S_O defect near the amorphous HfO2/1L MoS2 interface, 5.5 Å into the amorphous HfO2 from interface 2, at a site bonded to 3 Hf by HSE06+D3(BJ) (remark: one site in one model; this method missed its lab check) -> isotropic S-33 hyperfine coupling constant of the atom with the largest spin density, charge state +3 47.7 MHz